Task: estimate the r2SCAN+rVV10 shifted to the HSE06 gap result for CsAcMnTe₃ (space group P2₁/m).
Answer: computed absorption onset energy minus bandgap 0.27 eV, energy at which direct absorption first reaches 10 per micrometre 2.85 eV, optical absorption coefficient for vertical transitions at a wavelength of 589 nm 0.00 per μm and maximum theoretical PV efficiency for a 0.5-micrometer-thick absorber (direct absorption only) 7.8 %

Q: What does r2SCAN+rVV10 shifted to the HSE06 gap give for Ca₂TeSe (space group R3̄m)?
A: The computed absorption onset energy minus bandgap is 0.98 eV, the energy at which direct absorption first reaches 10 per micrometre is 3.63 eV, the optical absorption coefficient for vertical transitions at a wavelength of 589 nm is 0.00 per μm and the maximum theoretical PV efficiency for a 0.5-micrometer-thick absorber (direct absorption only) is 1.5 %.

Task: estimate the r2SCAN+rVV10 shifted to the HSE06 gap result for Bi3Se4Br (space group C2/m).
Answer: computed absorption onset energy minus bandgap 0.19 eV, energy at which direct absorption first reaches 10 per micrometre 2.35 eV, optical absorption coefficient for vertical transitions at a wavelength of 589 nm 3.4 per μm and maximum theoretical PV efficiency for a 0.5-micrometer-thick absorber (direct absorption only) 24.8 %

Task: estimate the r2SCAN+rVV10 shifted to the HSE06 gap result for USn₂S₄ (space group Pbam).
Answer: computed absorption onset energy minus bandgap 0.04 eV, energy at which direct absorption first reaches 10 per micrometre 2.43 eV, optical absorption coefficient for vertical transitions at a wavelength of 589 nm 3.7 per μm and maximum theoretical PV efficiency for a 0.5-micrometer-thick absorber (direct absorption only) 27.5 %